{"compound": "CdSe", "system": "(10-10) film, about 11 Å thick, with S for the outermost Se", "method": "DFT-PBEsol", "ionization energy [eV]": 5.84}
{"compound": "monoclinic ZrPt3Si4", "space_group": "Pm", "system": "As_Si (site 3 of 4), 1 out of 16", "method": "DFT-PBE", "density of states within about 0.4 eV of the Fermi level [states/eV per atom]": 0.487}